DFT results

pair of bare W(110) and, as its reference, amorphous SiO2 with 4.1 OH/nm², initial uptake of HfCl4 after the inhibitor HCOOH (100 Pa; a layer with a one-molecule gap in each cell wherever it stays), precursor at 10 Pa by transition-state theory on optB88-vdW//r2SCAN+rVV10 (no better than guessing on published processes) (remark: r2SCAN+rVV10 missed its lab check on sticking probabilities; first steps on ideal surfaces, not a film's selectivity; one patch of a glass that a learned potential made; the limits are for a further step that takes 1 s or no time; the slab has a lower form; this approach missed its lab check on selectivity; uptake on SiO2 may be too low; uptake on W(110) is rough) → lower limit of log_10[R_uptake(W(110))/R_uptake(SiO2)] at 250 °C -11.2, upper limit of the log10 uptake-rate ratio W(110)/SiO2 at 250 °C 0.2